With our DFT code (PBEsol), we obtain for MoSe2: monolayer MoSe2 with 1 Mo, 1 Ti and 1 H added, structure c1be81 an energy from the start of -2.18 eV. Calculations on the (10-17) surface plane of Ba3Y4O9 (barium yttrium oxide) (R3) with r2SCAN meta-GGA yield a surface energy of 1.07 J/m2. Calculations on CdNd4S5F4 (P4/nmm) with r2SCAN meta-GGA yield a density of 5.96 g/cm³ and an energy above competing phases of 25 meV/atom. With r2SCAN meta-GGA, we obtain for NaInO2 (I41/amd) a hole self-trapping energy of 0.41 eV and a depth of the self-trapped hole's level of 1.35 eV. Calculations on Ag(100)|MgO|NiO|ZnO at −2% strain with VASP (PBE+U) yield a work function of 3.42 eV, an ordering energy of 61.3 meV and a work of separation of 0.321 J/m². Calculations on a La(11-20) slab (P6/mmm) with DFT (PBE) yield a surface energy of 0.76 J/m2. Calculations on Nb5Te4 (niobium telluride) (I4/m) with r2SCAN meta-GGA yield a net magnetic moment of 0.00 μB/atom. Calculations on Pb2SnO6 (lead tin oxide) (P-31m) with r2SCAN+rVV10 yield a volume of 14.0 Å³/atom. Calculations on Sr2PdAs2 (strontium palladium arsenide) (Immm) with r2SCAN meta-GGA yield a theoretical band gap of 0.00 eV. Calculations on the (010) surface plane of La-Ni-In compound LaNiIn2 (Cmcm) with r2SCAN meta-GGA yield a barrier to splitting gaseous NH3 in r2SCAN of 0.03 eV, a barrier to splitting adsorbed NH3 in r2SCAN of 0.86 eV, a transition-state energy for splitting NH3 in r2SCAN of 0.03 eV, an adsorption energy of whole NH3 in r2SCAN of -0.83 eV and an energy of NH3's fragments side by side in r2SCAN of -1.20 eV. Calculations on Mg incorporated into Al8Ga28N36 with HSE06 with charge correction, and PBE+U band edges corrected to HSE06 yield a level above the valence edge of 0.4138 eV. With r2SCAN+rVV10, we obtain for Cs2SnO2 (cesium tin oxide) (P-1) a volume of 27.3 Å³/atom. Calculations on ZnCaOSe (P6_3mc) with r2SCAN meta-GGA yield a mean surface energy of the equilibrium shape of 0.66 J/m², a flatness of the equilibrium shape of 1 and a formation energy of a 5 nm particle of -1.895 eV per atom. With r2SCAN meta-GGA, we obtain for Re2SiB (Cmcm) a density of 14.62 g/cm³, a cohesive energy of 6.67 eV/atom and a states at Fermi level of 0.491 per eV per atom. Calculations on the Co-Ni-Al compound Co2Ni3Al4 (P-31m) with r2SCAN meta-GGA yield a density of 6.35 g/cm³, an energy above competing phases of 33 meV/atom, a cohesive energy of 4.74 eV/atom and a states at Fermi level of 0.42 per eV per atom. Calculations on the Lu-Zr-Pd compound LuZrPd2 (P4/nmm) (species: H2) with r2SCAN meta-GGA yield an energy given off on taking up H2 of 1.63 eV per molecule and a mass that the first step takes up as H2 of 0.14 %. With r2SCAN meta-GGA, we obtain for interstitial He in TiCuAl3 (P4/mmm) a binding energy of one added He atom of -1.71 eV, a volume that one added He atom takes up of 4.7 Å³ and a change of the cell's net moment with one He atom added of 0.00 μB. With RPBE, we obtain for the (112) surface plane of Hf-Pd-Au compound Hf2Pd3Au3 (P-4m2) an adsorption energy of C by RPBE of 3.30 eV, an adsorption energy of O by RPBE of -0.81 eV and an adsorption energy of C less that of O by RPBE of 4.11 eV. Calculations on 12% AlSb-alloyed GaSb:Zn (N_Zn = 10^18.5 cm⁻³, T_growth = 700 °C, anion share = 1) with VASP (PBEsol with hybrid band edges) yield a log10 of the holes per cm³ of 18.50, a log10 of the solubility per cm³ of 20.48 and a supersaturation of -0.886 eV. With r2SCAN+rVV10, we obtain for LiRhSb (lithium rhodium antimonide) (P4/nmm) a volume of 18.0 Å³/atom. With r2SCAN meta-GGA, we obtain for LaBO3 (Pnma) a formation energy of -3.34 eV/atom. Calculations on Tl knocked out of InAs at −2% strain with PBEsol with the dimer method yield a barrier against return of 0.457 eV. Calculations on Tl2BeCl4 (thallium beryllium chloride) (Pnma) with r2SCAN meta-GGA yield a density of 4.99 g/cm³, an energy above competing phases of -14 meV/atom and a cohesive energy of 3.32 eV/atom. Calculations on Ba2PtTiO6 (barium platinum titanium oxide) (Fm-3m) with HSE06 hybrid DFT yield a theoretical least direct gap of 2.48 eV. Calculations on Y4CuSe3 (I4/mmm) with r2SCAN+rVV10 yield a density of 5.77 g/cm³, an energy above competing phases of 50 meV/atom, a cohesive energy of 5.28 eV/atom and a states at Fermi level of 0.69 per eV per atom. With HSE06, with the vacuum from r2SCAN+rVV10, we obtain for the (100) surface of NbOCl2F (Cmc21) an ionisation energy by HSE06 of 9.01 eV and an electron affinity by HSE06 of 6.21 eV. Calculations on BP, doped with 10^20.4 cm⁻³ Be, grown at 725 °C with anion share 0.4 with VASP (PBEsol with hybrid band edges) yield a log10 of the holes per cm³ of 19.22, an acceptor level of 0.0792 eV, a log10 of the compensating charge per cm³ of 19.89 and a supersaturation of 0.735 eV. With r2SCAN meta-GGA, we obtain for the Li-Ba-Pt compound LiBaPt (Pnma) a volume of 25.0 Å³/atom. With DFT (PBEsol), we obtain for the Si(111) surface with 2/3 ML of H and 1/3 ML of Cl at a strain of +2% a grafting energy of -0.224 eV per site. With r2SCAN+rVV10, we obtain for TiO2 (titanium oxide) (I-42d) a formation energy of -3.17 eV/atom. In experiments on TiO2 (rutile, P42/mnm), the formation enthalpy is -945 kJ/mol (298.15 K). Calculations on TaNBr2 (Imm2) with r2SCAN+rVV10 yield a formation energy of -0.73 eV/atom. With r2SCAN+rVV10, we obtain for β-Ge3N4 a volume of 12.3 Å³/atom.